Sc2ZnSnO6 (R3, No. 146), N_O defect (site 2 of 2), 16.7% N substitution by GGA-PBEsol => lattice constant a 5.383 Å, lattice constant c 14.27 Å, mean distance from the doped site to its 4 nearest neighbours 2.180 Å, change in volume per atom 1.696 %
lead-tin yellow type I (Pb2SnO4) (P42/mbc, No. 135), Ta_Sn defect, 1 in every 4 substituted by GGA-PBE => lattice constant a 8.918 Å, lattice constant c 6.507 Å, mean distance from the doped site to its 6 nearest neighbours 2.027 Å, change in volume per atom 0.269 %
PdNiAgIn2 (P3m1) by GGA-PBEsol => lattice constant a 4.344 Å, lattice constant c 5.399 Å, density 9.458 g/cm³, mean distance to the nearest neighbour 2.625 Å, shortest distance between two atoms 2.531 Å
YCI, sheet by GGA-PBE => lattice constant a 3.906 Å, lattice constant b 7.308 Å, mean distance to the nearest neighbour 2.259 Å, height between the outermost atoms 6.963 Å, mean distance from I to its 3 nearest neighbours 3.152 Å
GaSb (gallium antimonide) by GGA-PBE => lattice constant a 6.214 Å; vs experiment: a = 6.096 Å (zincblende, 298 K)
LiBiHf2O6 (R3), Ni substituting for Li, 1 in 4 by GGA-PBEsol => lattice constant a 5.574 Å, lattice constant c 14.20 Å, mean distance from the doped site to its 6 nearest neighbours 2.288 Å, change in volume per atom -0.203 %
InAs (indium arsenide) by GGA-PBEsol => lattice constant a 6.092 Å, density 5.575 g/cm³, mean distance to the nearest neighbour 2.638 Å, shortest distance between two atoms 2.638 Å; vs experiment: a = 6.05 Å (single crystal, 300 K), density = 5.667 g/cm³ (zincblende)
Zr3MoC4 (C2/m, No. 12), Sc_Zr defect (site 2 of 2), 16.7% Sc substitution by GGA-PBEsol => lattice constant a 10.70 Å, lattice constant b 3.225 Å, lattice constant c 5.587 Å, mean distance from the doped site to its 6 nearest neighbours 2.287 Å, change in volume per atom -0.815 %
Ga3PAsSb (P3m1, No. 156), Te_Sb defect, 1 in every 4 substituted by GGA-PBE => lattice constant a 4.143 Å, lattice constant c 10.15 Å, mean distance from the doped site to its 4 nearest neighbours 2.731 Å, change in volume per atom 1.358 %
W2SSe3 (P3m1, No. 156), vanadium on the tungsten site (next to 3 S and 3 Se), 1 in every 8 substituted by r²SCAN+D3(BJ) => lattice constant a 3.275 Å, lattice constant c 12.72 Å, mean distance from the doped site to its 6 nearest neighbours 2.426 Å, change in volume per atom -0.798 %
SnSSe (P-3m1), under -0.8% of biaxial strain in the (0001) plane (on the ordered crystal's own axes) by PBE+D3(BJ) => lattice constant a 3.725 Å, lattice constant c 11.90 Å; vs experiment: unstrained SnSSe (CdI2 type (C6), P-3m1): a = 3.716 Å
Ni2GeSi (P21/m, No. 11) by DFT-LDA => lattice constant a 5.133 Å, lattice constant b 3.386 Å, lattice constant c 5.594 Å, density 7.450 g/cm³, mean distance to the nearest neighbour 2.269 Å, β of the conventional cell 90.06 °
Cu2InAlO4 (C2/m) by GGA-PBEsol => lattice constant a 11.52 Å, lattice constant b 3.054 Å, lattice constant c 5.426 Å, β of the conventional cell 98.25 °
Ni8SnGeSi6 (Amm2, No. 38) by r²SCAN (remark: doubtful: the k-mesh, or the interpolation on it, may be too coarse) => lattice constant a 6.194 Å, lattice constant b 6.629 Å
infinite-layer CaCuO2 by GGA-PBE => lattice constant a 3.881 Å, lattice constant c 3.212 Å; vs experiment: a = 3.85, c = 3.16 Å (tetragonal)
GeSn3 (P2/m, No. 10) by DFT-LDA => lattice constant a 7.678 Å, lattice constant b 4.430 Å, lattice constant c 7.707 Å